DFT results

2H-MoSe2 (P63/mmc) with Ta on 4.17% of the Mo sites (6.7×10²⁰ cm⁻³), bulk layered crystal, periodic array of neutral dopants, at the undoped r2SCAN+rVV10 lattice, no spin-orbit coupling by TASK on r²SCAN+rVV10 geometries (remark: not checked against measurements) → change in VBM energy due to doping, with the host atom cores as reference 0.071 eV, retained spectral weight at the valence band maximum (VBM) 95 %, Ta contribution to the valence band maximum 2.8 %, energy shift of the bottom of the conduction band on doping, with the cores of the host atoms lined up 0.031 eV, CBM spectral weight 96 %, CBM weight on Ta 0.3 %
3C polytype of SiC (F-43m) in which aluminum substitutes for 1.56% of the silicon atoms (7.6×10²⁰ dopants per cm³), periodic charge-neutral doping, pristine r2SCAN lattice constants, SOC not included by TASK on r²SCAN geometries (remark: not checked against measurements) → change in VBM energy due to doping, with the host atom cores as reference 0.069 eV, retained spectral weight at the valence band maximum (VBM) 91 %, Al contribution to the valence band maximum 1.6 %, energy shift of the bottom of the conduction band on doping, with the cores of the host atoms lined up 0.041 eV, CBM spectral weight 100 %, CBM weight on Al 0.7 %
SnO2 (tetragonal, P42/mnm) with 6.25% Si occupancy of the Sn site (1.7×10²¹ cm⁻³), periodic charge-neutral doping, pristine r2SCAN lattice constants, SOC not included by TASK on r²SCAN geometries (remark: not checked against measurements) → change in VBM energy due to doping, with the host atom cores as reference 0.212 eV, retained spectral weight at the valence band maximum (VBM) 86 %, Si contribution to the valence band maximum 0.0 %, energy shift of the bottom of the conduction band on doping, with the cores of the host atoms lined up -0.063 eV, CBM spectral weight 99 %, CBM weight on Si 1.9 %
InAs:Be (F-43m, [Be] = 1.1×10²¹ cm⁻³, 6.25% of the In sublattice), periodic doping, neutral charge state, lattice vectors held at pristine r2SCAN+rVV10 values, SOC off by TASK on r²SCAN geometries (remark: not checked against measurements) → change in VBM energy due to doping, with the host atom cores as reference 0.062 eV, retained spectral weight at the valence band maximum (VBM) 96 %, Be contribution to the valence band maximum 0.6 %, energy shift of the bottom of the conduction band on doping, with the cores of the host atoms lined up 0.127 eV, CBM spectral weight 99 %, CBM weight on Be 2.2 %
InGaZnO4 (R3m) with Ta on 6.25% of the Ga sites (7.7×10²⁰ cm⁻³), crystal with Ga and Zn in separate layers, periodic array of neutral dopants, at the undoped r2SCAN lattice, no spin-orbit coupling by DFT-r2SCAN (remark: not checked against measurements) → change in VBM energy due to doping, with the host atom cores as reference -0.040 eV, retained spectral weight at the valence band maximum (VBM) 91 %, Ta contribution to the valence band maximum 0.1 %, energy shift of the bottom of the conduction band on doping, with the cores of the host atoms lined up -0.022 eV, CBM spectral weight 99 %, CBM weight on Ta 0.6 %
heavily P-doped 4H-SiC (P6_3mc) with 2.78% substitution on the Si sublattice (1.3×10²¹ cm⁻³), periodically repeated neutral dopants, k site coordinated by 4 C, r2SCAN lattice constants of the pristine host, site symmetry 3m, no SOC by HSE06 on r²SCAN geometries (remark: not checked against measurements; another form is close in energy, and other methods may prefer it) → change in VBM energy due to doping, with the host atom cores as reference -0.039 eV, retained spectral weight at the valence band maximum (VBM) 98 %, P contribution to the valence band maximum 0.6 %, energy shift of the bottom of the conduction band on doping, with the cores of the host atoms lined up -0.080 eV, CBM spectral weight 99 %, CBM weight on P 4.6 %
hexagonal GaN (P63mc) with Be substituting for 2.78% of the Ga atoms (1.2×10²¹ cm⁻³), periodic charge-neutral doping, pristine r2SCAN lattice constants, SOC not included by DFT-r2SCAN (remark: not checked against measurements) → change in VBM energy due to doping, with the host atom cores as reference 0.072 eV, retained spectral weight at the valence band maximum (VBM) 96 %, Be contribution to the valence band maximum 0.4 %, energy shift of the bottom of the conduction band on doping, with the cores of the host atoms lined up 0.084 eV, CBM spectral weight 99 %, CBM weight on Be 0.4 %
2H-phase WS2 (P63/mmc) with 1% Br-for-S substitution (dopant concentration 3.7×10²⁰ cm⁻³), bulk layered host at its undoped r2SCAN+rVV10 lattice constants, regularly spaced neutral dopants, without spin-orbit effects by r²SCAN on r²SCAN+rVV10 geometries (remark: not checked against measurements; its carriers are neither clearly free nor bound) → change in VBM energy due to doping, with the host atom cores as reference -0.015 eV, retained spectral weight at the valence band maximum (VBM) 99 %, Br contribution to the valence band maximum 0.1 %